Computed values

Crystal	Symmetry	Theory	Remark	Result
Rb$_3$YBi$_2$S$_6$	C2/m	r2SCAN shifted to the HSE06 gap with spin–orbit coupling	-	n(589 nm, E ⊥ ab) 2.67; real part of the refractive index for E ∥ a at 589 nm 3.09; refractive index along the b axis at 589 nm 3.09
InSiTe$_3$	C2/m	r2SCAN+rVV10 shifted to the HSE06 gap	-	computed E$_{onset}$ − E$_g$ 0.37 eV; direct absorption onset at α = 10 μm⁻¹ 2.08 eV; direct absorption coefficient at 589 nm 11 per μm; photovoltaic efficiency limit of a 0.5 μm film from direct optical transitions 25.3 %
Zr2NbRu3	Cmmm	DFT-r2SCAN	metallic, and in good metals electrons carry most of the heat	ratio of bulk modulus to shear modulus 2.81; longitudinal elastic wave velocity (v$_l$) 5.67 km/s; transverse wave speed c$_T$ 2.79 km/s; v$_m$ 3.13 km/s; Debye temperature 364 K; amorphous limit of the lattice thermal conductivity 0.96 W m-1 K-1
CrPd6Te2	I4mm	DFT-r2SCAN	-	average volume per atom 18.4 Å³/atom
Zn2PbAs2	P-3m1	DFT-r2SCAN	-	shortest Zn–As distance 2.54 Å; shortest Pb–As distance 3.11 Å
UIn2RbBr6	R3	r2SCAN+U	-	saturation magnetic polarisation J$_s$ 0.085 T
silver hexaselenohypodiphosphate	P2$_1$2$_1$2$_1$	DFT-HSE06	-	computed E$_g$ 1.87 eV
CaPd$_8$Zn$_4$	I4/mmm	DFT-r2SCAN	-	electric field gradient V$_{zz}$ at Ca -0.33 ×10²¹ V/m²; electric field gradient asymmetry η at the calcium nucleus 0.00; absolute value of eQV_zz/h at the calcium nucleus 0.321 MHz; highest Ca NQR frequency 0.069 MHz; electric field gradient V$_{zz}$ at Zn 3.51 ×10²¹ V/m²; electric field gradient asymmetry η at the zinc nucleus 0.11
Sr$_3$Ga$_2$SbO$_9$	P$\bar{3}$m1	DFT-r2SCAN	-	mean atoms-in-molecules (AIM) basin volume for Sr 15.7 Å^3; mean atoms-in-molecules (AIM) basin volume for Ga 6.6 Å^3; mean atoms-in-molecules (AIM) basin volume for Sb 8.3 Å^3; mean atoms-in-molecules (AIM) basin volume for O 12.6 Å^3
Y$_3$Ni$_4$B$_4$C$_3$	I4/mmm	DFT-r2SCAN	-	shear modulus of elasticity 89.2 GPa; modulus of elasticity 229 GPa; lateral contraction ratio ν 0.29; ρ$_{calc}$ 6.01 g/cm3; bulk modulus of elasticity 179 GPa; universal anisotropy index A^U 0.24
Li$_2$MgPuO$_4$	I$\bar{4}$m2	r2SCAN+U	-	average partial charge on lithium by Bader partitioning 0.90 e; average partial charge on magnesium by Bader partitioning 1.75 e; average partial charge on plutonium by Bader partitioning 2.33 e; average partial charge on oxygen by Bader partitioning -1.47 e
Ni$_5$GaSi	P4/mmm	DFT-r2SCAN	-	number of electrons in occupied 3p states per Si atom 3.2; silicon 3p band centre (filled states only, Fermi level at zero) -4.18 eV
NaAgMgF$_4$	Imma	r2SCAN with spin–orbit coupling	-	spin-splitting energy ΔE (VB) 0.00 meV; spin-splitting parameter α of the valence band 0.00 eV Å; SOC-induced conduction-band spin splitting 0.00 meV; SOC-induced spin-splitting parameter α (conduction band) 0.00 eV Å
VNi$_2$Pt	I$\bar{4}$m2	DFT-r2SCAN	-	abs(m$_{spin}$) on V (SOC) 0.56 μ_B
RbK2VF6	P21/c	r2SCAN+U	-	shortest V–F distance 1.95 Å; shortest K–F distance 2.62 Å; shortest Rb–F distance 2.67 Å
SeI2	Fd-3m	r2SCAN+rVV10	-	average volume per atom 85.3 Å³/atom
SrNbO$_3$	R$\bar{3}$c	DFT-r2SCAN	-	product of resistivity and electron mean free path along the least favourable axis 14.8 ×10⁻¹⁶ Ω m²
CoPtTeO6	P42nm	r2SCAN+U shifted to the HSE06 gap	-	n(0) 2.50; electronic contribution to the dielectric constant 6.27; refractive index n (λ = 589 nm) 2.79; optical anisotropy Δn in the long-wavelength limit 0.221; optical anisotropy Δn (589 nm) 0.247; direct absorption onset at α = 1 μm⁻¹ 2.16 eV
V$_2$O$_3$F	Imma	r2SCAN+U	-	electric field gradient V$_{zz}$ at F -8.67 ×10²¹ V/m²; electric field gradient asymmetry η at the fluorine nucleus 0.41
Pb$_2$ZnFeO$_6$	R3	r2SCAN+U	-	bulk modulus B 131 GPa
Ba$_2$Pd$_3$In	R$\bar{3}$m	DFT-r2SCAN	-	product of resistivity and electron mean free path along the least favourable axis 22.0 ×10⁻¹⁶ Ω m²
La$_5$ZnPb$_3$	P6$_3$/mcm	DFT-r2SCAN	-	net magnetization 0.28 μB/atom
PtSiBi	C2/m	DFT-r2SCAN	-	plasma energy ħω_p 4.80 eV; Fermi-surface rms average of v$_F$ 7.89 ×10⁵ m/s; bulk resistivity × electron mean free path 17.6 ×10⁻¹⁶ Ω m²; smallest principal plasma frequency 4.11 eV; maximum Drude plasma frequency 5.76 eV; ρλ product along the best axis 12.1 ×10⁻¹⁶ Ω m²
LaYPd$_4$Sn$_2$	R$\bar{3}$m	DFT-r2SCAN	-	shortest Pd–Sn distance 2.78 Å; shortest Y–Pd distance 2.80 Å; shortest La–Pd distance 3.10 Å
C$_{15}$H$_8$F$_2$O	Pmn2$_1$	r2SCAN+rVV10	-	electric field gradient V$_{zz}$ at O -14.2 ×10²¹ V/m²; electric field gradient asymmetry η at the oxygen nucleus 0.46; absolute value of eQV_zz/h at the oxygen nucleus 8.76 MHz; highest O NQR frequency 2.53 MHz; electric field gradient V$_{zz}$ at F 27.0 ×10²¹ V/m²; electric field gradient asymmetry η at the fluorine nucleus 0.21
La$_2$NiIr$_3$	R$\bar{3}$m	DFT-r2SCAN	-	number of electrons in occupied 5d states per La atom 2.3; lanthanum 5d band centre (filled states only, Fermi level at zero) -3.13 eV; number of electrons in occupied 4f states per La atom 0.3; lanthanum 4f band centre (filled states only, Fermi level at zero) -2.11 eV; number of electrons in occupied 3d states per Ni atom 8.8; nickel 3d band centre (filled states only, Fermi level at zero) -1.83 eV
NbMoPt$_{14}$	P4/mmm	DFT-r2SCAN	-	unscreened plasma energy of the conduction electrons 4.53 eV; lowest bare plasma energy over all polarisations 2.92 eV; quasi-static Q$_{LSPR}$ (−ε$_1$/ε$_2$) at 633 nm 0.48; solar energy absorption of an opaque layer 28 %; daylight transmission at 10 nm thickness 12 %; width of the hyperbolic frequency range 0.00 eV
Ba2LaAg	P4mm	DFT-r2SCAN	-	g(E$_F$) 0.85 per eV per atom
Sr$_2$Au$_2$Bi	Immm	r2SCAN+rVV10	-	mean interband ε″ (800–2500 nm) 10
Mg$_4$In$_2$Ga$_3$	C2/m	DFT-r2SCAN	-	number of electrons in occupied 4p states per Ga atom 2.5; gallium 4p band centre (filled states only, Fermi level at zero) -3.20 eV
Ru$_2$GeP	P2$_1$/c	DFT-r2SCAN	-	average volume per atom 14.0 Å³/atom
Ta$_3$WMn$_8$	P1	DFT-r2SCAN	-	formation enthalpy -0.02 eV per atom